formula	symmetry	theory	MLIP equilibrium volume V0 [Å³/atom]	ΔEf (MLIP-only relaxation) [eV atom⁻¹]	ML-predicted energy above hull at the ML-relaxed geometry [meV atom⁻¹]
Cu3Ir4Re	P-6m2	a learned potential, which relaxed it where DFT didn't	13.41	-0.004	87
ZrCl2	Immm	a learned potential, which relaxed it where DFT didn't	22.44	-1.726	202
VCu2O4	Fd-3m	a learned potential, which relaxed it where DFT didn't	10.24	-1.466	61
NbKO2	P6_3/mmc	the learned potential PET-MAD, at its own relaxed structure and not DFT's	12.69	-2.344	-18
NbMg6O8	Fm-3m	a learned potential, which relaxed it where DFT didn't	10.21	-2.919	147
Cs6HgBiF2	Fm-3m	the learned potential PET-MAD, at its own relaxed structure and not DFT's	41.89	-1.373	27
YBi3O4S2	Amm2	the learned potential PET-MAD, at its own relaxed structure and not DFT's	17.46	-1.631	52
Cr4ZrAs2	P4_2/mnm	a learned potential, which relaxed it where DFT didn't	14.19	-0.324	121
BeCaO4H4	Fdd2	the learned potential PET-MAD, at its own relaxed structure and not DFT's	8.34	-1.876	50
ThAl2SrO6	P4/mmm	the learned potential PET-MAD, at its own relaxed structure and not DFT's	10.68	-3.583	-2
Ru3KO8	P-3m1	the learned potential PET-MAD, at its own relaxed structure and not DFT's	15.40	-1.001	189
YBO3	Cm	the learned potential PET-MAD, at its own relaxed structure and not DFT's	10.77	-3.305	81
LiGdMg7Ru	P4/mmm	a learned potential, which relaxed it where DFT didn't	21.40	-0.047	29
Ti3LiO2N2	I4/mmm	the learned potential PET-MAD, at its own relaxed structure and not DFT's	9.08	-2.363	65
Mn2O3	Pbcn	a learned potential, which relaxed it where DFT didn't	9.84	-1.977	62
Mn2K2Te2O9	R3	the learned potential PET-OMATPES, at its own relaxed structure and not DFT's	14.62	-1.652	74
VCaLiO4	Ima2	a learned potential, which relaxed it where DFT didn't	12.08	-2.810	22
Pd4RbAs2	Cmcm	a learned potential, which relaxed it where DFT didn't	20.14	-0.391	63
PbHgRh	Cmce	the learned potential PET-MAD, at its own relaxed structure and not DFT's	21.90	0.040	151
Fe2Ag7O2Cl9	I4/mmm	a learned potential, which relaxed it where DFT didn't	20.44	-0.843	36
K7TbAs2	R-3m	a learned potential, which relaxed it where DFT didn't	52.71	-0.319	189
ordered Na1.5Li0.5Se	P3m1	a learned potential, which relaxed it where DFT didn't	21.30	-1.236	85
ScLi5S4	R-3m	a learned potential, which relaxed it where DFT didn't	15.35	-1.645	108
Cr2CuO7	C2	a learned potential, which relaxed it where DFT didn't	13.52	-1.380	33